{"compound": "LaYBC2", "space_group": "I4mm", "method": "optB88-vdW", "density of states within about 0.4 eV of the Fermi energy [states/eV per atom]": 0.302}
{"compound": "VCo8 intermetallic", "space_group": "I4/mmm, no. 139", "system": "neutral H interstitial defect, supercell of 27 atoms", "method": "DFT (PBEsol)", "remark": "doubtful", "density of states within about 0.4 eV of the Fermi energy [states/eV per atom]": 1.181, "spin polarisation of the electronic states near the Fermi level [%]": -45.83, "cell spin magnetic moment [μB]": 28.61, "highest spin magnetic moment among all atomic sites [μB]": 1.404}